{"compound": "the reaction CHCHCHCCH* + O* → CHCCHCHC* + OH* on Ru(10-11)", "method": "RPBE//rev-vdW-DF2", "remark": "not checked against measurements", "ΔE_rxn (species adsorbed separately) [eV]": 0.19}